Simulation summary

## In3Ga3As2Sb4 [Cm], Si substituting for Ga (site 2 of 3), 16.7% Si
DFT (r2SCAN) results
unit-cell edge length a: 14.36 Å
unit-cell parameter b: 4.426 Å
lattice parameter c: 12.38 Å
average bond length at the dopant site (4 nearest neighbors): 2.517 Å
lattice volume change on a per-atom basis: 0.137 %

## niobium nickel germanide (Nb2NiGe2) [C2/m], (100) surface plane, 4.3 Å slab
HSE12s results
calculated bandgap: 0.0 eV

## zirconium tungsten germanide (ZrWGe) [Pnma], (100) surface plane, 14.0 Å slab
HSEsol+SOC results
density of states within about 0.2 eV of the Fermi energy: 0.412 states/eV per atom

## Nb-Pd compound NbPd2 [Immm], (010) surface plane, 7.8 Å slab
hybrid DFT (HSE06) results
density of states within about 0.2 eV of the Fermi energy: 0.597 states/eV per atom

## Y-Fe-Ni compound YFe4Ni8 [C2/m], neutral nickel vacancy (V_Ni) (10-fold site), supercell size: 26 atoms, reference: pure elements
PET-OMat-S (machine-learned potential) results
formation enthalpy: 1.4 eV

## ordered ZnSe0.125Te0.875 [Pmm2], copper-on-zinc substitution (Cu_Zn) (site 5 of 6), 1 in every 16 substituted
r²SCAN+D4 results
substitutional energy: 1.3 eV

## AlGaBAs3 [Imm2], neutral arsenic vacancy (V_As) (next to 2 Al and 2 Ga), supercell size: 54 atoms, reference: pure elements
MACE-MPA-0 (machine-learned potential) results
formation enthalpy: 1.7 eV

## Ti-Ta-W compound TiTa4W5 [P4/mmm], (110) surface plane, 9.0 Å slab
r²SCAN+SOC results
density of states within about 0.2 eV of the Fermi energy: 0.914 states/eV per atom

## Co-Pt-Cu compound CoPt5Cu4 [P4/mmm]
hybrid DFT (HSE06) results
density of states within about 0.2 eV of the Fermi energy: 0.372 states/eV per atom
spin polarization near the Fermi level: -9.00 %
largest on-site spin moment: 2.420 Bohr magnetons

## SnS2 [R-3m], Sc substituting for Sn (site 2 of 2), 1 in 12
MS0 results
remark: doubtful: it includes the strain energy of another functional's geometry
substitutional energy: -2.4 eV

## lithium rhenium bromide (Li2ReBr6) [P-31m]
rVV10 results
remark: not the ground state; without LO-TO splitting
top zone-centre optical mode: 262 cm-1

## osmium chloride (OsCl4) [Cmmm], antimony-on-osmium substitution (Sb_Os), 1 in every 6 substituted
r²SCAN+D3(BJ) results
remark: doubtful
calculated maximum bandgap in the neighbourhood of the Fermi energy: 0.310 eV

## Sc2NiAs [Amm2], (010) surface, 5.5 Å film
DFT (r2SCAN) results
vacuum work function: 3.9 eV

## ordered In0.5GaAl0.5O3 [C2/c], (010) surface plane, 9.0 Å slab
hybrid DFT (HSE06) results
surface energy γ: 1.2 J m-2

## BaMgRu2O8 [I-4]
DFT-PBEsol results
remark: doubtful: the cell and its end members may not have kept one structure
ΔE_mix vs. I41/a BaRuO4 and I41/a MgRuO4: 90.30 meV per atom

## Sc-Ag-Zn compound ScAg8Zn4 [C2/m], neutral silver vacancy (V_Ag) (12-fold site), 26-atom simulation cell
BLYP results
density of states within about 0.4 eV of the Fermi energy: 0.452 states/eV per atom

## V-Cr-Mn compound V2CrMn [Fm-3m], neutral vanadium vacancy (Vac_V), supercell size: 32 atoms, reference: pure elements
SevenNet-l3i5 (machine-learned potential) results
formation enthalpy: 2.5 eV

## Co-Pd-Ni compound CoPdNi2 [I-4m2], (100) surface plane, 7.1 Å slab
DFT (r2SCAN) results
net magnetization: 1.0 μ_B/atom

## Pt-Al compound Pt3Al [I4/mcm]
EV93 results
density of states within about 0.4 eV of the Fermi energy: 0.513 states/eV per atom

## Ta-Co-Al compound TaCoAl2 [P4/mmm], (110) surface plane, 12.0 Å slab
DFT (r2SCAN) results
mean nearest-neighbour distance: 2.523 Å
distance between the top and bottom atomic planes of the slab: 10.16 Å
shortest interatomic contact: 2.432 Å

## Y-Pd-Ga compound Y3Pd4Ga4 [C2/m], neutral palladium vacancy (V_Pd) (6-fold site), 33-atom simulation cell
DFT-PBEsol results
remark: doubtful: the average over energy may be far from the value at the Fermi level itself, and can even change the other way
density of states within about 0.4 eV of the Fermi energy: 0.569 states/eV per atom

## Ta-W compound Ta2W, film, in (001) orientation,, about 10 Å thick, with vanadium in place of the outermost tantalum
PBEsol+DMFT results
long-time d-shell moment in the paramagnet (maximum over sites): 0.848 Bohr magnetons
largest unscreened (instantaneous) d-shell local moment: 2.111 Bohr magnetons
QP mass enhancement: 1.532

## Zr-Cr-Zn compound Zr4CrZn3 [P4/mmm], (110) surface plane, 11.6 Å slab
HISS results
net magnetization: 0.0 μ_B/atom

## Sc5Ir3 [P63/mcm], neutral O interstitial, 32-atom cell, Ir-rich
DFT-PBEsol results
formation enthalpy: -5.6 eV